{"formula": "uncharged aqueous species [Cu(C6H5O)(H2O)2]", "case": "T-shaped, singlet, ligand bound by 1 phenolic O; ligand, in any protonation state: phenolate", "xc": "B3LYP-D4/C-PCM with 12 explicit outer waters", "average copper–phenolic O bond length [Å]": 1.907, "mean copper–oxygen distance for inner-sphere water ligands [Å]": 2.183, "nHB donated to outer-shell waters": 4, "total number of HBs accepted from the outer solvating waters": 4}